Calculated properties

| crystal | symmetry | case | theory | density of states within about 0.2 eV of the Fermi level [states/eV per atom] |
|---|---|---|---|---|
| In-Al compound InAl<sub>2</sub> | I4/mmm | - | rMS-RPBEl | 0.437 |
| HfAuCu4 | F-43m | at 2 GPa | r2SCAN | 0.492 |